Calculated properties

At the DFT-PBEsol level, tetragonal Nb-Mo-Ir compound NbMo₅Ir₂ (space group P4̄m2) (remark: without LO-TO splitting) shows a top optical phonon of 322 cm⁻¹.
At the DFT (r2SCAN) level, trigonal HfZr₂SnC₄ (hafnium zirconium tin carbide) (space group P3m1) shows a calculated smallest direct gap of 1.252 eV.
At the DFT-PBEsol level, tetragonal Sc-Nb-Zn compound Sc₂NbZn (space group P4/mmm) (ε_biax = -1.2% in the (100) plane) shows a lowest optical phonon at the zone centre (negative if imaginary) of 119.3 cm⁻¹.
At the r²SCAN+SOC level, orthorhombic TaTiGe (tantalum titanium germanide) (space group Fmmm) shows a density of states within about 0.2 eV of the Fermi level of 0.586 states/eV per atom.
According to DFT-PBEsol, PdCu2Al3 (space group P4/mmm) has a bulk modulus of 141 GPa.
At the PET-OMat-S (machine-learned potential) level, MoIr2CuAl4 (space group P4mm) shows an elastic constant C44 of 110.2 GPa, a Poisson's ratio (Hill average) of 0.317, a longitudinal speed of sound in a polycrystal of 5.313 km/s, a transverse speed of sound in a polycrystal of 2.752 km/s and an elastic Debye temperature of 380.2 K.
According to MACE-MPA-0 (machine-learned potential), cubic HfZr₃O (hafnium zirconium oxide) (space group Pm3̄m) has a volume of 19 Å³ per atom.
According to PET-OMAD-S (machine-learned potential), tetragonal BVO₄ (space group I4₁/amd) has a shear modulus (Hill average) of 161.7 GPa, a Young's modulus (Hill average) of 404.5 GPa, an elastic constant C11 of 495.4 GPa, an elastic constant C12 of 62.07 GPa, an elastic constant C13 of 195.0 GPa and an elastic constant C33 of 600.8 GPa.